Simulation summary

compound  space group  method  remark  alloy formation enthalpy from the R3m parent compounds Bi<sub>3</sub>SbSe<sub>2</sub>Te<sub>4</sub> and As<sub>3</sub>SbSe<sub>2</sub>Te<sub>4</sub> [meV per atom]
Bi<sub>5</sub>AsSb<sub>2</sub>Se<sub>4</sub>Te<sub>8</sub>  Pm  DFT-LDA  doubtful: it includes the strain energy of another functional's geometry  10.51
BiAs5Sb2Se4Te8  Pm  LAK  doubtful: it includes the strain energy of another functional's geometry  -0.285